Computed values

- hydroxylated α-cristobalite SiO₂(101) with 4.9 single silanols per nm², reaction O-GaCl2* + Sb(SiMe3)3 → O-GaCl(Sb(SiMe3)2)* + SiMe3Cl (ligand swap with a co-reactant; following O-H* + GaCl3 → O-GaCl2* + HCl; the grafted Ga is bonded to one O and one OH of the surface), 1.63 nm² simulation cell: r2SCAN+rVV10 Ga–Sb distance for the bond formed in the reaction, in the product 2.52 Å